First-principles data

Q: What does B2GP-PLYP-D3(BJ)//ωB97X-D3(BJ) give for the gas-phase ion-pair formation e⁻ + Mo(EtCp)(CO) → Mo(EtCp)⁻ + CO⁺ + e⁻ (remark: not checked against measurements; spin-contaminated)?
A: The thermodynamic threshold (T = 0 K) is 15.72 eV.

Q: What does r2SCAN-D4//ωB97X-D3(BJ) give for the gas-phase dissociative electron attachment e⁻ + SiH2(NEt2) → SiH2 + NEt2⁻ (remark: not checked against measurements)?
A: The thermodynamic threshold (T = 0 K) is 2.44 eV.

Task: estimate the ωB97M-V//ωB97X-D3(BJ) result for dissociative attachment (e + Pt(OAc) → OAc⁻ + Pt, gas phase) (remark: not checked against measurements; a ground state's spin is unsure).
Answer: thermodynamic threshold (T = 0 K) -0.16 eV

Task: estimate the B2GP-PLYP-D3(BJ)//ωB97X-D3(BJ) result for the gas-phase dissociative electron attachment e⁻ + AsH(iPr) → As(iPr) + H⁻ (remark: not checked against measurements).
Answer: thermodynamic threshold (T = 0 K) 2.33 eV

Task: estimate the ωB97M-V//ωB97X-D3(BJ) result for the gas-phase dissociative electron attachment e⁻ + Hf(NMe2)3 → Hf(NMe2)2 + NMe2⁻ (remark: not checked against measurements).
Answer: thermodynamic threshold (T = 0 K) 3.16 eV

Task: estimate the ωB97M-V//ωB97X-D3(BJ) result for the gas-phase ion-pair formation e⁻ + AlH2(nBu) → AlH2⁻ + nBu⁺ (rearranged) + e⁻ (remark: not checked against measurements).
Answer: thermodynamic threshold (T = 0 K) 9.25 eV

Task: estimate the B2GP-PLYP-D3(BJ)//ωB97X-D3(BJ) result for the gas-phase dissociative ionization e⁻ + SnMe(NMe2) → Sn(NMe2) + CH3⁺ + 2 e⁻ (remark: not checked against measurements).
Answer: thermodynamic threshold (T = 0 K) 12.16 eV

Q: What does ωB97M-V//ωB97X-D3(BJ) give for the gas-phase ion-pair formation e⁻ + TaCl3(NMe2) → TaCl3⁺ + NMe2⁻ + e⁻ (remark: not checked against measurements)?
A: The thermodynamic threshold (T = 0 K) is 10.92 eV.

Task: estimate the PBE0-D3(BJ)//ωB97X-D3(BJ) result for the electron-induced dipolar dissociation of gaseous MoO₂S into O⁻ and MoOS⁺ (remark: not checked against measurements).
Answer: thermodynamic threshold (T = 0 K) 12.64 eV

Task: estimate the B2GP-PLYP-D3(BJ)//ωB97X-D3(BJ) result for the gas-phase ion-pair formation e⁻ + AlCl → Al⁺ + Cl⁻ + e⁻ (remark: not checked against measurements).
Answer: thermodynamic threshold (T = 0 K) 7.52 eV

Task: estimate the B2GP-PLYP-D3(BJ)//ωB97X-D3(BJ) result for the gas-phase ion-pair formation e⁻ + Y(MeCp) → Y⁺ + MeCp⁻ + e⁻ (remark: not checked against measurements; a ground state's spin is unsure).
Answer: thermodynamic threshold (T = 0 K) 8.62 eV

Q: What does B2GP-PLYP-D3(BJ)//ωB97X-D3(BJ) give for the gas-phase dissociative ionization e⁻ + SeCl4 → SeCl3 + Cl⁺ + 2 e⁻ (remark: not checked against measurements)?
A: The thermodynamic threshold (T = 0 K) is 14.70 eV.

Task: estimate the PBE0-D3(BJ)//ωB97X-D3(BJ) result for the gas-phase dissociative electron attachment e⁻ + SeH → Se⁻ + H (remark: not checked against measurements).
Answer: thermodynamic threshold (T = 0 K) 1.18 eV

Q: What does B2GP-PLYP-D3(BJ)//ωB97X-D3(BJ) give for the gas-phase dissociative electron attachment e⁻ + SiH3(tBu) → SiH3 + tBu⁻ (remark: not checked against measurements)?
A: The thermodynamic threshold (T = 0 K) is 3.43 eV.

Q: What does ωB97M-V//ωB97X-D3(BJ) give for the gas-phase dissociative ionization e⁻ + Co(iPr-amd) → Co⁺ + iPr-amd + 2 e⁻ (iPr-amd: N,N'-diisopropylacetamidinato) (remark: not checked against measurements)?
A: The thermodynamic threshold (T = 0 K) is 10.52 eV.

Q: What does CCSD(T)//ωB97X-D3(BJ) give for the gas-phase DI channel e⁻ + MoSF₃ → 2e⁻ + MoF₃⁺ + S (remark: not checked against measurements; some of this molecule's thresholds have a large triples correction)?
A: The thermodynamic threshold (T = 0 K) is 13.42 eV.